orthorhombic Ca2MgPt2 (Immm) / r2SCAN + SOC + Boltzmann transport (remark: the same calculation in r2SCAN missed its lab check) / phonon-limited electron mean free path at 295 K along the a axis, calculated as ρλ divided by the phonon-limited resistivity: 14.7 nm / phonon-limited electron mean free path at 295 K along the b axis, calculated as ρλ divided by the phonon-limited resistivity: 11.0 nm / electron mean free path λ along c at 295 K, from the ρλ product and the phonon-limited resistivity: 15.0 nm / current-weighted electron mean free path along the a axis at 295 K: 15.9 nm / current-weighted electron MFP along b at 295 K: 12.3 nm / current-weighted electron mean free path along the c axis at 295 K: 16.7 nm
Cu3Au-type PtCu3 / RPBE + Boltzmann transport (remark: the same calculation in r2SCAN missed its lab check) / electron mean free path at 295 K, ρλ/ρ_ph: 25.7 nm / electronic mean free path at 295 K, weighted by contribution to the current: 28.5 nm
ScRuSi (Pnma) / RPBE + Boltzmann transport (remark: the same calculation in r2SCAN missed its lab check; the mean free path is too short for Boltzmann transport to be reliable) / phonon-limited electron mean free path at 295 K along the a axis, calculated as ρλ divided by the phonon-limited resistivity: 1.78 nm / phonon-limited electron mean free path at 295 K along the b axis, calculated as ρλ divided by the phonon-limited resistivity: 2.05 nm / electron mean free path λ along c at 295 K, from the ρλ product and the phonon-limited resistivity: 1.79 nm / current-weighted electron mean free path along the a axis at 295 K: 2.03 nm / current-weighted electron MFP along b at 295 K: 2.28 nm / current-weighted electron mean free path along the c axis at 295 K: 2.00 nm
cubic MgIn3 (Pm-3m) / r2SCAN + SOC + Boltzmann transport (remark: the same calculation in r2SCAN missed its lab check) / electron mean free path at 295 K, ρλ/ρ_ph: 11.8 nm / electronic mean free path at 295 K, weighted by contribution to the current: 12.3 nm